DFT results

According to HSE, Mg6SeS2Te3 (P31m) (+1% biaxial strain in the (0001) plane) has an electron effective mass of 0.24 electron masses.